Compound, Space group, Case, Functional, Remark, Work function [eV]
BaCoAuP (100) surface, P4/nmm, 7.6-Å-thick slab, HSE06, -, 3.24
V3Ru5, Pbam, "(100) surface, 10.4 Å film", HSE06, -, 4.07
Fe2C, -, "(010) film, about 10 Å thick, with Mn for the outermost Fe", HSE06, doubtful, 4.42
YHfCoAs2 (10-10) surface, P63mc, 10.4-Å-thick slab, r2SCAN, doubtful, 3.47
Mo2PtC, P-3m1, "(10-10) surface, 7.5 Å film", LDA, -, 4.61
ErTl (110) surface, Pm-3m, 10.6-Å-thick slab, PBEsol, -, 3.47
CrPd4 (001) surface, I4/m, 3.9-Å-thick slab, r²SCAN+rVV10, not the ground state, 4.86
TaNbAsP (010) surface, Cm, 5.1-Å-thick slab, PBEsol, -, 4.59
ZrTi2Sn2S10, -, "bismuth-on-sulfur substitution (BiS) (next to 3 Ti) in a sheet, site fraction 1/30", HSE06, doubtful, 5.47
La2Cu6P3, P-62m, "(10-10) surface, 12.4 Å film", BEEF-vdW, -, 3.11
Ti2TaMn, P4/mmm, "(110) surface, 8.4 Å film", HSE06, -, 4.47
SrAu2AgZn2 (10-10) surface, P-3m1, 15.4-Å-thick slab, r2SCAN, -, 4.10
YNbSi, I4/mmm, "(100) surface, 7.9 Å film", r2SCAN, -, 3.52
ScPdAu4 (010) surface, C2/m, 4.3-Å-thick slab, HSE12s, -, 4.96
YIrSi3 (100) surface, I4mm, 8.3-Å-thick slab, LDA, -, 4.46
TaW, Fd-3m, "(110) surface, 4.5 Å film", r²SCAN+SOC, -, 4.63
Y3PtAl3Si2 (10-10) surface, P-62m, 5.9-Å-thick slab, MS-B86bl, -, 2.98
VTe5, -, "bromine-on-tellurium substitution (Br_Te) (6-fold site) in a sheet, site fraction 1/30", r2SCAN, doubtful, 4.46
Y2Rh2Zn (010) surface, Immm, 5.8-Å-thick slab, HSE03, -, 3.36
Co2N, -, "(100) film, about 8 Å thick, with Ir for the outermost Co", vdW-DF3-opt2, -, 5.50
D019 Co3Pt (0001) surface, -, 8.2-Å-thick slab, HSE06, doubtful, 4.72
Pd5NiGeSi2 (010) surface, Amm2, 22.5-Å-thick slab, HSE03, -, 4.62
Th2NBiO (100) surface, I-4m2, 8.1-Å-thick slab, r2SCAN, -, 2.96
TiW2NbO8, Imm2, "(010) surface, 10.3 Å film", PBEsol, -, 4.52